DFT results

Compound	Symmetry	Case	Functional	Remark	Minimum Zn–Te interatomic distance in charge state -3 [Å]	off-center distance of the Zn dopant, charge state -3 [Å]
2H-MoTe2	P63/mmc	Zn_Mo	r²SCAN+rVV10	this charge state isn't settled	2.74	0.12